Calculated properties

Task: estimate the r2SCAN-D4/SMD//B3LYP-D4 result for HF2⁻/NH4⁺ attack on the Si–N bond of Si(OSiH3)2(NH2)–NHSiH3 (SiON cluster model) in water (3 extra explicit H2O, [preassociated etchant] = 1 M, associative mechanism) (remark: this method missed its lab check).
Answer: ΔG of the reactant complex vs. separated reactants (25 °C) 17.7 kJ/mol, Gibbs free energy of the first transition state (Si-F bond formation) relative to the separated reactants at 25 °C 22.8 kJ/mol, relative Gibbs energy of intermediate 1 (adduct, 25 °C, separated reactants = 0) -30.7 kJ/mol, Gibbs energy of the Si–F bond-forming transition state (TS2) at 25 °C measured from the reactants at infinite separation 4.6 kJ/mol, relative Gibbs energy of the adduct INT2 (25 °C, separated reactants as zero) -25.9 kJ/mol and G(TS3, H transfer) − G(isolated reactants) at 25 °C -28.9 kJ/mol

Task: estimate the rev-vdW-DF2 result for the reaction Ir(cod)(Cp)* → Ir(cod)* + (Cp)* on Ir(111) precovered with 7.4 O per nm² (1.61 nm² cell, cod: 1,5-cyclooctadiene) (remark: this method missed its lab check on clean surfaces' barriers; any barrier to entering the layer is left out; DFT didn't follow the whole path).
Answer: saddle-point energy with respect to the gaseous reactant 0.28 eV

Q: What does r2SCAN+rVV10 on rev-vdW-DF2 geometries give for an ordered monolayer of the amine C6H7N (R-NH2 → RNH2*, R = phenyl) on bare hexagonal La2O3(0001) (2.99 molecules per nm², 2 per cell) (remark: this kind of calculation missed its lab check; such changes were mostly too negative)?
A: The ΔΦ (vacuum level shift, no band bending) is -0.46 eV.

Q: What does harmonic transition-state theory on optB88-vdW//rev-vdW-DF2 give for the elementary step Si2H6(ads) + Br(ads) → SiH3SiH2(ads) + HBr(ads) on Si-terminated NbSi2(10-12) at a precoverage of 6.5 Br nm⁻² (surface cell area 1.53 nm²) (remark: the same calculation in rev-vdW-DF2 missed its lab check on clean surfaces' barriers; the surface itself rearranges; the layer rearranges into a higher form than its reference, and a lower one may exist; an adsorbed state may be short-lived; the barrier may be too high, as the path starts above the reactants' lowest state)?
A: The common logarithm of the rate constant of the back reaction in s⁻¹ per site, at 300 °C and unit coverages is -2.4.